Computed values

Calculations on the (001) face of Li-Au-Sn compound Li₂AuSn₂ (I4₁/amd) (d_slab = 19.6 Å) with r²SCAN+SOC yield a workfunction of 3.89 eV.
Calculations on the (110) face of Ti-Au-Al compound TiAu₂Al (P4/mmm) (d_slab = 8.6 Å) with DFT (r2SCAN) yield a theoretical band gap Eg of 0.00 eV.
Calculations on ZrTiSi (P31m) with DFT-LDA yield a density of states within about 0.4 eV of the Fermi energy of 0.815 states/eV per atom.
Calculations on neutral antisite polonium on the bromine sublattice (PoBr) in ScPoBr (Pmmn) (24-atom cell, μi = μi(pure element)) with rVV10 yield an energy of formation of 2.53 eV.